DFT results

CoF2 + Cl channel of gas-phase CoF2Cl dissociation
functional: B2GP-PLYP-D3(BJ)//ωB97X-D3(BJ)
remark: not checked against measurements
bond dissociation energy at 0 K: 1.71 eV

gas-phase dissociation dmap → (CH3)2NCH2CHCH3 + O, parent molecule: 1-dimethylamino-2-propoxyl radical
functional: PBE0-D3(BJ)//ωB97X-D3(BJ)
remark: not checked against measurements
bond dissociation energy at 0 K: 4.08 eV

gas-phase dissociation Ru(CO)4(PMe3) → Ru(CO)3(PMe3) + CO
functional: r2SCAN-D4//ωB97X-D3(BJ)
remark: not checked against measurements
bond dissociation energy at 0 K: 1.66 eV

the gas-phase dissociation iPrCp → C8H10 (SMILES CC(C)C1=CC=C[C]1) + H, parent molecule: isopropylcyclopentadienyl radical
functional: PBE0-D3(BJ)//ωB97X-D3(BJ)
remark: not checked against measurements
bond dissociation energy at 0 K: 4.73 eV

the gas-phase dissociation In(CH2Ph)Cl2 → InCl2 + CH2Ph
functional: B2GP-PLYP-D3(BJ)//ωB97X-D3(BJ)
remark: not checked against measurements; spin-contaminated
bond dissociation energy at 0 K: 2.32 eV

the gas-phase dissociation MoMeF4 → MoF4 + CH3
functional: PBE0-D3(BJ)//ωB97X-D3(BJ)
remark: not checked against measurements
bond dissociation energy at 0 K: 1.82 eV

the gas-phase dissociation AlMe(NCO) → Al(NCO) + CH3
functional: CCSD(T)//ωB97X-D3(BJ)
remark: not checked against measurements
bond dissociation energy at 0 K: 1.47 eV

gas-phase dissociation CH2NMe2 → NMe2 + CH2, parent molecule: dimethylaminomethyl radical
functional: B2GP-PLYP-D3(BJ)//ωB97X-D3(BJ)
remark: not checked against measurements
bond dissociation energy at 0 K: 4.07 eV

the gas-phase dissociation PdCp(NH2) → Pd(NH2) + Cp
functional: ωB97M-V//ωB97X-D3(BJ)
remark: not checked against measurements
bond dissociation energy at 0 K: 2.10 eV

gas-phase dissociation IrMe → Ir + CH3
functional: r2SCAN-D4//ωB97X-D3(BJ)
remark: not checked against measurements
bond dissociation energy at 0 K: 2.88 eV

TiCl3 + F channel of gas-phase TiFCl3 dissociation
functional: CCSD(T)//ωB97X-D3(BJ)
remark: not checked against measurements; some of this molecule's thresholds have a large triples correction
bond dissociation energy at 0 K: 5.58 eV

Si(SiCl3)Cl2 + Cl channel of gas-phase Si2Cl6 dissociation
functional: ωB97M-V//ωB97X-D3(BJ)
remark: not checked against measurements
bond dissociation energy at 0 K: 4.65 eV

gas-phase dissociation SiH2(py) → SiH2 + pyridine, py: pyridine
functional: ωB97M-V//ωB97X-D3(BJ)
remark: not checked against measurements
bond dissociation energy at 0 K: 1.24 eV

gas-phase dissociation GaH2(OMe) → GaH(OMe) + H
functional: PBE0-D3(BJ)//ωB97X-D3(BJ)
remark: not checked against measurements
bond dissociation energy at 0 K: 3.22 eV

TaO + F channel of gas-phase TaOF dissociation
functional: B2GP-PLYP-D3(BJ)//ωB97X-D3(BJ)
remark: not checked against measurements
bond dissociation energy at 0 K: 5.83 eV

the gas-phase dissociation W(OMe) → W + OCH3
functional: B2GP-PLYP-D3(BJ)//ωB97X-D3(BJ)
remark: not checked against measurements; includes a large, rough spin-orbit shift; a ground state's spin is unsure
bond dissociation energy at 0 K: 4.23 eV

gas-phase dissociation AlH(NMe2) → AlH + NMe2
functional: B2GP-PLYP-D3(BJ)//ωB97X-D3(BJ)
remark: not checked against measurements
bond dissociation energy at 0 K: 2.56 eV

Nb(SiH3)F3 + F channel of gas-phase Nb(SiH3)F4 dissociation
functional: ωB97M-V//ωB97X-D3(BJ)
remark: not checked against measurements
bond dissociation energy at 0 K: 5.18 eV

gas-phase dissociation SiMe2(SH) → SiMe2 + SH
functional: PBE0-D3(BJ)//ωB97X-D3(BJ)
remark: not checked against measurements
bond dissociation energy at 0 K: 3.06 eV

RhF + O channel of gas-phase RhOF dissociation
functional: ωB97M-V//ωB97X-D3(BJ)
remark: not checked against measurements; unsure, as CCSD(T) disagrees
bond dissociation energy at 0 K: 3.94 eV

gas-phase dissociation TeMe(vinyl) → TeMe + C2H3
functional: ωB97M-V//ωB97X-D3(BJ)
remark: not checked against measurements
bond dissociation energy at 0 K: 2.59 eV

gas-phase dissociation InCl2(Me-amd) → InCl(Me-amd) + Cl, Me-amd: N,N'-dimethylacetamidinato
functional: ωB97M-V//ωB97X-D3(BJ)
remark: not checked against measurements
bond dissociation energy at 0 K: 4.08 eV

IrF2 + F channel of gas-phase IrF3 dissociation
functional: ωB97M-V//ωB97X-D3(BJ)
remark: not checked against measurements
bond dissociation energy at 0 K: 2.99 eV

gas-phase IrO2(OH) fragmentation yielding IrO2 and OH
functional: ωB97M-V//ωB97X-D3(BJ)
remark: not checked against measurements
bond dissociation energy at 0 K: 3.43 eV